Within r2SCAN+U+rVV10, the (0001) facet of Mn2O3(SeO4) [P-3] (remark: about 0.7 eV less on a face of like energy) is found to have a semi-local DFT ionization potential (IP) of 8.67 eV and a χ (semilocal DFT) of 7.22 eV.

The (0001) facet of FrAc2SbTe2 [P-3m1] was studied in r2SCAN+rVV10, where its semi-local DFT ionization potential (IP) equals 1.97 eV and its χ (semilocal DFT) equals 0.82 eV.

The (0001) facet of TlTaWMoSe6 [P-6] was studied in r2SCAN+rVV10, where its semi-local DFT ionization potential (IP) equals 3.76 eV and its χ (semilocal DFT) equals 2.84 eV.

The (1 1 0) facet of ScSbO4 [I41/a] was studied in r2SCAN+rVV10, where its semi-local DFT ionization potential (IP) equals 8.02 eV and its χ (semilocal DFT) equals 4.99 eV.

The (0 1 0) facet of scandium orthovanadate (ScVO4) [C2/c] was studied in r2SCAN+rVV10, where its semi-local DFT ionization potential (IP) equals 7.81 eV and its χ (semilocal DFT) equals 5.49 eV.

Within r2SCAN+rVV10, the (2-1-16) facet of PbF3 [R-3] is found to have a semi-local DFT ionization potential (IP) of 8.21 eV and a χ (semilocal DFT) of 5.25 eV.

Within r2SCAN+rVV10, the (1 1 0) facet of sodium triborate (NaB3O5) [Pna21] (remark: about 0.5 eV less on a face of like energy; a learned potential puts a cut that couldn't be used 0.20 J/m² lower) is found to have a semi-local DFT ionization potential (IP) of 7.64 eV and a χ (semilocal DFT) of 0.84 eV.

The (1 0 2) facet of ZrTiFeNiSb2 [I212121] (against: water) was studied in r2SCAN+rVV10, where its semi-local DFT ionization potential (IP) equals 4.32 eV and its χ (semilocal DFT) equals 3.64 eV.

The (10-10) facet of SbSi3N3 [P63mc] was studied in r2SCAN meta-GGA, where its semi-local DFT ionization potential (IP) equals 5.40 eV.

Within r2SCAN+rVV10, the (0001) surface of CaBiSbO6 [P312] is found to have a semi-local DFT ionization potential (IP) of 6.14 eV and a χ (semilocal DFT) of 3.97 eV.

Within r2SCAN+rVV10, the (1 0 0) facet of Sn3Br4F8 [P21/c] is found to have a semi-local DFT ionization potential (IP) of 7.61 eV and a χ (semilocal DFT) of 5.61 eV.

Within r2SCAN meta-GGA, the (0001) facet of Cs6Rb8Si4Te3F24 [R-3m] (remark: from the mean of two faces 0.4 eV apart; about 0.3 eV more on a face of like energy) is found to have a semi-local DFT ionization potential (IP) of 3.03 eV and a χ (semilocal DFT) of 0.34 eV.